First-principles data

zinc tin oxide ZnSnO₂ [P4mm, tetragonal] | PBE+D3(BJ) (remark: doubtful) | directionally averaged hole effective mass (harmonic mean) 1.178 m_0
barium zirconium lead oxide Ba₂ZrPbO₆ [P4/mmm, tetragonal], uniaxial [110] strain of -2% | DFT-PBEsol | average transverse strain 0.550 %
iron cobalt boride FeCoB [Ima2, orthorhombic], (001) biaxial strain, ε = +1.5% | MACE-MPA-0 (machine-learned potential) | mean atomic volume 9.0 Å^3/atom
ordered Zr₀.₂₅Ti₀.₇₅N [C2/m, monoclinic], uniaxial [001] strain of +1.5% | DFT-PBE | near-Fermi-level density of states (DOS, window half-width ≈ 0.2 eV) 0.420 states/eV per atom | E_strained − E_unstrained 2.490 meV atom⁻¹ | axial stress under uniaxial loading (tensile positive) 5.247 GPa
ordered MoSe₁.₅Te₀.₅ [P3m1, trigonal], (0001) biaxial strain, ε = +1.6% | DFT (LDA) | directionally averaged hole effective mass (harmonic mean) 0.981 m_0 | E_strained − E_unstrained 6.826 meV atom⁻¹ | direction-averaged in-plane stress σip (positive for tension) 3.381 GPa
hafnium tantalum oxide HfTa₃O₈ [R3̄, rhombohedral], P = 4.5 GPa | SevenNet-0 (machine-learned potential) | mean atomic volume 11.1 Å^3/atom
LiAgSb₂O₆ [R32, rhombohedral] | MACE-MPA-0 (machine-learned potential) | shear modulus (VRH average) 42.78 GPa | isotropic Young's modulus in the Voigt–Reuss–Hill (VRH) scheme 116.8 GPa | second-order elastic constant C11 251.5 GPa | second-order elastic constant C12 92.28 GPa | second-order elastic constant C13 97.66 GPa | second-order elastic constant C33 224.8 GPa
cadmium lead sulfide CdPbS₂ [R3m, rhombohedral], constrained to the CdHgS₂ lattice | HSE06@PBE | calculated bandgap energy 1.34 eV